- Ga$_{4}$InP$_{4}$Sb (Imm2), -1% biaxial strain in the (001) plane: GGA-PBEsol (remark: doubtful: the gap is so narrow that the bands may be crossed or inverted) computed smallest valence-to-conduction band gap at the same k-point 0.074 eV
- C24H10F24N10Rh2 (P-1): HSE06 computed smallest valence-to-conduction band gap at the same k-point 4.268 eV